Simulation summary

| Crystal | Space group | Method | Compression modulus [GPa] |
|---|---|---|---|
| Au7Sb3 | Immm | r2SCAN meta-GGA | 101 |